Computed values

CrNiO$_4$Pd$_2$ (space group P2/m) by PBEsol → mean distance between the chromium site and the 6 closest atoms 1.936 Å